{"formula": "BrSbSe", "sg": "P2_1/m, no. 11", "xc": "DFT (LDA)", "minimum optical phonon frequency ω_min at the Γ point (imaginary modes negative) [cm^-1]": 51.49}
{"formula": "MnP-type GePt", "sg": "Pnma, no. 62", "xc": "DFT-HSE06", "remark": "without LO-TO splitting", "highest optical phonon frequency at Γ [cm^-1]": 259}
{"formula": "AlCu2LaMg", "sg": "I-4m2, no. 119", "xc": "vdW-DF3-opt2", "formation energy [eV per atom]": -0.27}
{"formula": "Hf5BN4", "sg": "I4/m", "xc": "DFT-HSE06", "minimum optical phonon frequency ω_min at the Γ point (imaginary modes negative) [cm^-1]": 126.6}
{"formula": "CCa2Cl2N2", "sg": "C2/m, no. 12", "xc": "N12", "harmonic average of the effective mass of holes over crystal directions [m_e]": 1.699, "arithmetic mean of the Voigt and Reuss shear moduli [GPa]": 24.33, "modulus of elasticity (Hill average) [GPa]": 63.27, "Poisson's ratio (Hill)": 0.300, "polycrystalline longitudinal elastic wave velocity vl [km/s]": 5.793}
{"formula": "Ba2LaAsO6", "sg": "C2/m", "xc": "DFT-PBEsol", "incompressibility [GPa]": 139}
{"formula": "ε-Bi2O3", "case": "+3% (100) biaxial strain, out-of-plane dimension fixed", "xc": "DFT-PBEsol", "remark": "without LO-TO splitting", "highest optical phonon frequency at Γ [cm^-1]": 580}
{"formula": "Cs2F5Hg", "sg": "P4/mmm, no. 123", "xc": "DFT (LDA)", "formation energy [eV per atom]": -2.35}
{"formula": "Al3GaS2Se2", "sg": "Pm, no. 6", "xc": "HSE06+D3", "computed energy gap [eV]": 2.08}
{"formula": "HfPd3", "sg": "Pm-3m, no. 221", "xc": "PET-OMAD-S (machine-learned potential)", "Poisson's ratio (Hill)": 0.280, "polycrystalline longitudinal elastic wave velocity vl [km/s]": 4.718, "transverse sound velocity vt of the polycrystalline aggregate [km/s]": 2.609, "Debye characteristic temperature from elastic data [K]": 347.4}
{"formula": "Rb4BeP2", "sg": "R-3m", "xc": "DFT-r2SCAN", "minimum optical phonon frequency ω_min at the Γ point (imaginary modes negative) [cm^-1]": 40.61, "average lattice thermal conductivity at 300 K [W/(m·K)]": 0.912, "κL perpendicular to c at 300 K [W/(m·K)]": 0.935, "lattice thermal conductivity in the c direction at 300 K [W/(m·K)]": 0.868, "orientation-averaged phonon thermal conductivity at 300 K for isotopically pure material [W/(m·K)]": 0.914}
{"formula": "Ba3O9PbZr2", "sg": "P-3m1, no. 164", "xc": "DFT-r2SCAN", "conduction-band effective mass [m_e]": 0.65}
{"formula": "Al2PAs", "sg": "P3m1", "case": "-2.4% biaxial strain in the (0001) plane", "xc": "DFT-HSE06", "computed smallest direct gap [eV]": 3.118, "E(ε) − E(0) [meV per atom]": 15.37, "average in-plane stress (tensile positive) [GPa]": -4.858}
{"formula": "MoO8PbSrW", "sg": "I-4, no. 82", "xc": "DFT-PBEsol", "formation energy [eV per atom]": -2.28}
{"formula": "Ga3InSb4", "sg": "Cm, no. 8", "xc": "DFT (LDA)", "computed energy gap [eV]": 0.00, "measured": "Ga0.75In0.25Sb (alloy, F-43m): band gap = 0.5 eV (polycrystal, 300 K, electrical and optical)"}
{"formula": "Al4P3Sb", "sg": "Amm2, no. 38", "case": "+1% uniaxial strain parallel to [100]", "xc": "vdW-DF3-opt2", "mean atomic volume [Å3/atom]": 22.8}
{"formula": "HgS2Sn3Te2", "sg": "Cm, no. 8", "xc": "DFT-HSE06", "mean atomic volume [Å3/atom]": 31.5}
{"formula": "Ag3SeF", "sg": "R3", "xc": "AK13", "computed smallest direct gap [eV]": 1.389}
{"formula": "ILi6NO5", "sg": "F-43m, no. 216", "xc": "SevenNet-l3i5 (machine-learned potential)", "remark": "without LO-TO splitting", "highest optical phonon frequency at Γ [cm^-1]": 846}
{"formula": "LaAl2LuO6", "sg": "P3m1", "xc": "MACE-MPA-0 (machine-learned potential)", "remark": "doubtful: the cell is unstable against strain in DFT", "C44 [GPa]": 33.11, "Poisson's ratio (Hill)": 0.360, "polycrystalline longitudinal elastic wave velocity vl [km/s]": 4.262, "transverse sound velocity vt of the polycrystalline aggregate [km/s]": 1.994, "Debye characteristic temperature from elastic data [K]": 285.3}
{"formula": "Ge", "sg": "P4_2/mnm, no. 136", "xc": "DFT-r2SCAN", "arithmetic mean of the Voigt and Reuss shear moduli [GPa]": 38.18, "modulus of elasticity (Hill average) [GPa]": 94.29, "E − E(diamond structure) [meV per atom]": 113.0, "Poisson's ratio (Hill)": 0.235, "Vickers hardness predicted by an empirical model [GPa]": 5.765, "measured": "Ge (Fd-3m): shear modulus = 52 GPa (300 K, sqrt(C44(C11-C12)/2) from single-crystal constants), Young's modulus = 138 GPa, Poisson's ratio = 0.28; Ge (diamond, Fd-3m): Vickers hardness = 780 kgf/mm²"}
{"formula": "HfSi", "sg": "Cmcm, no. 63", "xc": "DFT-PBEsol", "remark": "doubtful", "Fermi-surface average of vF [10⁵ m/s]": 5.282}
{"formula": "AgScSe2", "sg": "P-3m1, no. 164", "xc": "PET-OMAD-S (machine-learned potential)", "mean atomic volume [Å3/atom]": 20.8}
{"formula": "GeHf2O8Zr", "sg": "I-4, no. 82", "xc": "DFT-r2SCAN", "max. Γ phonon freq. (computed cell) [cm^-1]": 768.5, "alloy formation enthalpy from the I-42m parent compounds Zr3GeO8 and Hf3GeO8 [meV per atom]": -0.420}
{"formula": "LaSe2", "sg": "Immm, no. 71", "case": "+0.75% biaxial strain parallel to (010)", "xc": "r²SCAN0+SOC", "mean atomic volume [Å3/atom]": 30.0}
{"formula": "MoAu2Cu", "sg": "P4mm", "xc": "DFT-PBEsol", "mean atomic volume [Å3/atom]": 15.1}
{"formula": "Ir2MgSc3", "sg": "P4/mmm, no. 123", "xc": "HISS+SOC", "D(E) averaged from about 0.2 eV below to about 0.2 eV above EF [states/eV per atom]": 0.244}
{"formula": "AsBi4Ga3In2", "sg": "R3m, no. 160", "xc": "DFT-PBEsol", "incompressibility [GPa]": 42}
{"formula": "CN2TiV2", "sg": "Cm, no. 8", "xc": "DFT-PBEsol", "mean distance between the vanadium site and the 6 closest atoms [angstrom]": 2.078}
{"formula": "Ag4Ge2STe5", "sg": "Cm, no. 8", "xc": "DFT-HSE06", "harmonic average of the effective mass of holes over crystal directions [m_e]": 0.688, "alloy formation enthalpy from the Cmc21 parent compounds Ag2GeS3 and Ag2GeTe3 [meV per atom]": 22.58}
{"formula": "Ge3Mg8Sn", "sg": "Pm-3m, no. 221", "xc": "DFT-PBEsol", "computed energy gap [eV]": 0.00}
{"formula": "F2SeTh", "sg": "Pmmn, no. 59", "xc": "DFT-PBEsol", "mean atomic volume [Å3/atom]": 16.9}